| crystal | space group | functional | mean electron effective mass [electron masses] |
|---|---|---|---|
| TaSe4Cl6 | P-1, no. 2 | r²SCAN+rVV10 | 4.30 |
| Bi3Ba5 | P6_3/mcm, no. 193 | r²SCAN+rVV10 | 0.60 |
| NbCa5N4F2 | Amm2, no. 38 | DFT-r2SCAN | 1.00 |
| BiKCsF6 | P-31c, no. 163 | DFT-r2SCAN | 35.00 |
| Ag3(CO3)2 | P-1 | r²SCAN+rVV10 | 11.00 |
| Ga2NiS4 | C2, no. 5 | DFT-r2SCAN | 2.80 |
| Ba7Bi(BO3)6 | R-3 | DFT-r2SCAN | 21.00 |
| AuFe2TlCl8 | P-1, no. 2 | r²SCAN+U+rVV10 | 35.00 |
| KNaO4 | P2/c, no. 13 | DFT-r2SCAN | 16.00 |
| K3BiF7 | Cm | DFT-r2SCAN | 27.00 |
| PuRhSc2O8 | Cmmm, no. 65 | DFT-r2SCAN | 7.40 |